First-principles data

| Compound | Symmetry | Case | Functional | Mean density of states in a window of roughly ±0.4 eV centred on E_F [states/eV per atom] | Largest single-site spin moment (m_max) [μ_B] |
|---|---|---|---|---|---|
| Pt₂Ni₃Cu₅ | P-6m2 | gold-for-nickel substitution (site 2 of 2), with 16.7% gold | PBEsol | 0.914 | 0.217 |